{"formula": "Zr2Ti3NbN6", "sg": "Pmm2", "case": "neutral Ti-on-Zr antisite defect (Ti_Zr) (site 2 of 2), 48-atom host supercell, chemical potentials taken from the elemental phases", "xc": "DFT-LDA", "remark": "doubtful: it includes the strain energy of another functional's geometry", "defect formation energy [eV]": 0.17}
{"formula": "Na4CoO4", "sg": "P-1", "case": "neutral Na vacancy (site 1 of 4), 36-atom cell, from the pure elements", "xc": "GGA-PBEsol", "remark": "not the ground state", "defect formation energy [eV]": 2.73}
{"formula": "Ti5Ta2Pd", "sg": "Fmm2", "case": "neutral vacant Ti site (Va_Ti) (site 1 of 3), 32-atom host supercell, chemical potentials taken from the elemental phases", "xc": "r²SCAN+D3(BJ)", "defect formation energy [eV]": 1.73}
{"formula": "Ni3Fe", "sg": "Cm", "case": "neutral C interstitial (C_i), 32-atom host supercell, Ni-rich regime", "xc": "GGA-PBEsol", "defect formation energy [eV]": 0.80}